Simulation summary

HBr on the α-Al2O3(1-102) facet, hydroxylated with 4.1 terminal and 4.1 bridging OH per nm², coverage 0.82 per nm², intact by ωB97M-V//r2SCAN+rVV10 (remark: not checked against measurements; at best metastable, as a reacted form is lower in r2SCAN+rVV10) → energy of adsorption, negative when adsorption is favorable -0.44 eV
MoCp(CO)2(NO) adsorbed on Mo(321) precovered with 10.8 H per nm², 1.67 nm² cell by RPBE//rev-vdW-DF2 (remark: the same calculation in rev-vdW-DF2 missed its lab check on clean surfaces; an adsorbed state may be short-lived) → Ead (negative = bound) -1.41 eV
N2O on C2H5-precovered Ru(0001) (4.9 C2H5/nm²), 1.02 nm² cell by optB88-vdW//rev-vdW-DF2 (remark: the same calculation in rev-vdW-DF2 missed its lab check on clean surfaces; the layer has a lower arrangement that the search missed; the search may have missed a lower arrangement of the layer) → Ead (negative = bound) -1.27 eV
SiH3Cl on Si-terminated CoSi2(111) with a preadsorbed CH2CHCH2 density of 6.3 × 10¹⁴ cm⁻², 1.12 nm² cell by optB88-vdW//rev-vdW-DF2 (remark: the same calculation in rev-vdW-DF2 missed its lab check on clean surfaces; the surface itself rearranges; the search may have missed a lower arrangement of the layer) → Ead (negative = bound) -0.46 eV, ΔE_ads relative to the clean surface (positive = weaker adsorption) -0.10 eV
Al(N(CH3)2)2(acac) adsorbed on Al/Cu-terminated θ-CuAl2(101), acac: acetylacetonate by rev-vdW-DF2 (remark: this method missed its lab check) → Ead (negative = bound) -2.15 eV, formation energy w.r.t. Al(s) + CH4(g) + H2O(g) + NH3(g) + H2(g) 4.65 eV
CH3CHNCH3(ads) on Ni2Al3(10-11) with Al termination by rev-vdW-DF2 (remark: this method missed its lab check) → Ead (negative = bound) -2.30 eV, formation energy relative to CH4(g), NH3(g) and H2(g) 1.16 eV
aniline adsorbed on bare zinc-blende ZnS(110), coverage 0.82 per nm², intact by ωB97M-V//r2SCAN+rVV10 (remark: the same calculation in r2SCAN+rVV10 missed its lab check) → energy of adsorption, negative when adsorption is favorable -1.41 eV
CH3 on Si-terminated tetragonal WSi2(112) with 18.5 preadsorbed W atoms per nm², 1.24 nm² cell by RPBE//rev-vdW-DF2 (remark: the same calculation in rev-vdW-DF2 missed its lab check on clean surfaces; the layer is metastable) → Ead (negative = bound) -2.65 eV, ΔE_ads relative to the clean surface (positive = weaker adsorption) -0.11 eV
Ti(OiPr)4 adsorbed on fluorinated monoclinic ZrO2(-111), with 18.0 F per nm², coverage 0.56 per nm², intact by RPBE-D3//r2SCAN+rVV10 (remark: not checked against measurements; the surface is metastable, as it has a lower form; a bond of the surface opens) → energy of adsorption, negative when adsorption is favorable -1.65 eV
ZnEt2 adsorbed on 4H-SiC(000-1), with one H on each top C atom, coverage 1.02 per nm², intact by RPBE-D3//r2SCAN+rVV10 (remark: not checked against measurements) → energy of adsorption, negative when adsorption is favorable -0.60 eV
H2O2 adsorbed on bare bixbyite Y2O3(111), coverage 0.52 per nm², intact by rev-vdW-DF2//r2SCAN+rVV10 (remark: at best metastable, as a reacted form is lower in r2SCAN+rVV10) → energy of adsorption, negative when adsorption is favorable -1.25 eV
CoCp(CO)2 adsorbed on bare InP(110), coverage 0.68 per nm², intact by HSE06-D3//r2SCAN+rVV10 (remark: the same calculation in r2SCAN+rVV10 missed its lab check) → energy of adsorption, negative when adsorption is favorable -1.05 eV
atomic N adsorbed on GaN(10-10), with one OH on each top Ga and one H on each top N, coverage 1.01 per nm² by HSE06-D3//r2SCAN+rVV10 (remark: not checked against measurements; at best metastable, as a reacted form is lower in r2SCAN+rVV10; a bond of the surface opens) → energy of adsorption, negative when adsorption is favorable -1.13 eV, adsorption energy with respect to 1/2 N2(g) 3.78 eV
HCOOH on acac-precovered Ir(111) (1.9 acac/nm²), 1.61 nm² cell, acac: acetylacetonate by optB88-vdW//rev-vdW-DF2 (remark: the same calculation in rev-vdW-DF2 missed its lab check on clean surfaces) → Ead (negative = bound) -0.83 eV
Pt(CH2CHCH2)2 adsorbed on silicon-terminated PtSi(011) (lattice axes b < a < c) with a precoverage of 5.7 Cl per nm², 1.58 nm² cell by RPBE//rev-vdW-DF2 (remark: the same calculation in rev-vdW-DF2 missed its lab check on clean surfaces) → Ead (negative = bound) 2.23 eV, ΔE_ads relative to the clean surface (positive = weaker adsorption) 4.64 eV
CHF3 on bare La2O3(0001) in its hexagonal polymorph, coverage 0.83 per nm², intact by RPBE-D3//r2SCAN+rVV10 (remark: not checked against measurements) → energy of adsorption, negative when adsorption is favorable -0.21 eV
CH3N(CH3)CH2C(CH3)O adsorbed on Al/Cu-terminated η2-CuAl(001) (axes b < c < a) by optB88-vdW//rev-vdW-DF2 (remark: the same calculation in rev-vdW-DF2 missed its lab check) → Ead (negative = bound) -3.01 eV, formation energy (gas-phase reference states: CH4, H2O, NH3, H2) 2.33 eV
HI(ads) on bare monoclinic-phase HfO2(-111), coverage 0.76 per nm², intact by r2SCAN+rVV10 (remark: not checked against measurements; at best metastable, as a reacted form is lower in r2SCAN+rVV10) → energy of adsorption, negative when adsorption is favorable -0.56 eV
AlCl adsorbed on Rh(111) precovered with 9.9 AlCl per nm², 1.01 nm² cell by RPBE//rev-vdW-DF2 (remark: the same calculation in rev-vdW-DF2 missed its lab check on clean surfaces; the layer rearranges into a higher form than its reference, and a lower one may exist) → Ead (negative = bound) -0.06 eV, ΔE_ads relative to the clean surface (positive = weaker adsorption) 2.81 eV
Cl(ads) on TaSi2(10-12) (Si termination, Br precoverage 7.9 nm⁻²), 1.53 nm² cell by RPBE//rev-vdW-DF2 (remark: the same calculation in rev-vdW-DF2 missed its lab check on clean surfaces; the surface itself rearranges; the layer rearranges into a lower form than its reference; may include a further rebuilding of the surface) → Ead (negative = bound) -1.93 eV, ΔE_ads relative to the clean surface (positive = weaker adsorption) 1.18 eV
Ti(CH3)2Cp2 adsorbed on Si/Ti-terminated C54-TiSi2(131) (axes a < b < c) by r2SCAN+rVV10//rev-vdW-DF2 (remark: the same calculation in rev-vdW-DF2 missed its lab check) → Ead (negative = bound) -1.99 eV, energy of formation from Ti(s), CH4(g) and H2(g) 10.74 eV
fluorinated wz-ZnO(10-10) (11.9 F/nm²) with adsorbed WCl5, coverage 0.75 per nm², intact by RPBE-D3//r2SCAN+rVV10 (remark: not checked against measurements; partly dissociated, with a bond stretched by over 18%; the surface is metastable, as it has a lower form; at best metastable, as a reacted form is lower in r2SCAN+rVV10; a bond of the surface opens) → energy of adsorption, negative when adsorption is favorable -0.82 eV
Al(C2H5)2Cl(ads) on NiAl(100) with Al termination by optB88-vdW//rev-vdW-DF2 (remark: the same calculation in rev-vdW-DF2 missed its lab check; some starts fell apart, so it may be short-lived) → Ead (negative = bound) -2.15 eV, ΔE_form (ref. Al(s), CH4(g), HCl(g), H2(g)) -0.65 eV
AlH3(N(CH3)3) adsorbed at the mixed Al–Rh termination of RhAl(110) in the presence of 3.0 pre-adsorbed CH2CHCH2 per nm², 1.01 nm² cell by rev-vdW-DF2 (remark: this method missed its lab check on clean surfaces) → Ead (negative = bound) -2.32 eV
SiH3(NMe2) adsorbed on bare Au(111), coverage 0.86 per nm², intact by rev-vdW-DF2 (remark: the same calculation in r2SCAN+rVV10 missed its lab check; the real surface's reconstruction is left out) → energy of adsorption, negative when adsorption is favorable -0.76 eV
MoF6 on OH/H-terminated Ge(100)-(2×1), one of each per dimer, with the OH groups all on one side of the dimer row, coverage 0.78 per nm², intact by r2SCAN+rVV10 (remark: not checked against measurements; the gap nearly closes, so it's sensitive to the cell and method) → energy of adsorption, negative when adsorption is favorable -0.94 eV
OH adsorbed at the a-Si3N4 surface with 4.3 nm⁻² F and 4.3 nm⁻² NH, coverage 0.86 per nm², intact by r2SCAN+rVV10 (remark: not checked against measurements; one small patch, and a learned potential made the glass; the surface is metastable, as it has a lower form; a bond of the surface opens) → energy of adsorption, negative when adsorption is favorable -3.09 eV
HCl on Mo3Si(110) with Si termination and an C precoverage of 8.9 per nm², 1.35 nm² cell by r2SCAN+rVV10//rev-vdW-DF2 (remark: the same calculation in rev-vdW-DF2 missed its lab check on clean surfaces; the surface itself rearranges; may include a further rebuilding of the surface) → Ead (negative = bound) -0.33 eV, ΔE_ads relative to the clean surface (positive = weaker adsorption) -0.01 eV
dicobalt hexacarbonyl tert-butylacetylene adsorbed on Si0.5Ge0.5(100)-(2×1), with one Cl on each dimer atom, coverage 0.41 per nm², intact by HSE06-D3//r2SCAN+rVV10 (remark: not checked against measurements; one random arrangement of the alloy) → energy of adsorption, negative when adsorption is favorable -0.67 eV
dicobalt hexacarbonyl tert-butylacetylene adsorbed on bare Si(100), with buckled dimers (p(2×2)), coverage 0.42 per nm², intact by RPBE-D3//r2SCAN+rVV10 (remark: the same calculation in r2SCAN+rVV10 missed its lab check; partly dissociated, with a bond stretched by over 18%) → energy of adsorption, negative when adsorption is favorable -2.90 eV
SiMe3(NMe2) adsorbed on AlN(0001), with three F for every four top Al atoms, coverage 1.00 per nm², intact by r2SCAN+rVV10 (remark: not checked against measurements; the slab has an unscreened polarization field; a bond of the surface opens) → energy of adsorption, negative when adsorption is favorable -2.40 eV
SiMe3(NMe2) adsorbed on fluorinated rutile SnO2(110), with 4.7 terminal F and 4.7 bridging F per nm², coverage 0.78 per nm², intact by rev-vdW-DF2//r2SCAN+rVV10 (remark: not checked against measurements; the gap nearly closes, so it's sensitive to the cell and method; depends on the slab's thickness; at best metastable, as a reacted form is lower in r2SCAN+rVV10) → energy of adsorption, negative when adsorption is favorable -1.52 eV